Calculated properties

HSE06@PBE run on beta-quartz GeO2 finished: computed direct band gap = 5.199 eV; vs measured: GeO2 (rutile, P42/mnm): band gap 4.68 eV
DFT (LDA) run on rock-salt ScAs (space group Fm-3m), -1% (001) biaxial strain (remark: without LO-TO splitting) finished: ω_max(Γ) = 273 cm^-1
DFT-PBEsol run on orthorhombic In7NP3As3 (space group Imm2), +1.5% (001) biaxial strain finished: unit-cell parameter a = 4.206 angstrom, lattice parameter b = 4.209 angstrom, unit-cell edge length c = 39.70 angstrom, density = 5.365 g/cc, average nearest-neighbor distance = 2.516 angstrom, shortest center-to-vertex distance in the As coordination polyhedron = 2.607 angstrom
DFT-PBE run on rhombohedral Cu2ClI (space group R-3m) finished: heat of formation = -0.1 eV/atom
DFT-PBEsol run on alpha-Fe finished: magnetic moment = 2.1 Bohr magnetons per atom; vs measured: saturation moment per atom 2.221 μB (extrapolated to 0 K)
MACE-MPA-0 (machine-learned potential) run on tetragonal Ag2CuIn (space group I-4m2) finished: isotropic shear modulus μ (Hill approximation) = 17.86 GPa, Young's modulus (Voigt–Reuss–Hill average) = 49.88 GPa, c11 = 89.63 GPa, c12 = 77.87 GPa, c13 = 73.09 GPa, c33 = 93.72 GPa
MACE-MPA-0+D3(BJ) (machine-learned potential) run on rhombohedral PbBi2ZrO6 (space group R3) finished: heat of formation = -2.0 eV/atom
CHGNet 0.3.0 (machine-learned potential) run on HfTi2VO8 (space group Pmmm) finished: bulk modulus B0 = 221 GPa
PW91 run on MoS2, 2D sheet, uniaxial ε = +3% along the shortest lattice translation finished: electron affinity (EA) = 4.6 eV
DFT-PBE run on HfNiGe (space group F-43m), +1% biaxial strain in the (001) plane (remark: without LO-TO splitting) finished: ω_max(Γ) = 235 cm^-1
SevenNet-0 (machine-learned potential) run on cubic TiW (space group Pm-3m), +2.4% axial strain along [111] at fixed cross-section finished: lowest Γ-point phonon frequency excluding acoustic modes (imaginary reported as negative) = 147.9 cm^-1
DFT-PBEsol run on L10 FePd, at 5 gigapascals finished: cell volume per atom = 13 Å³ per atom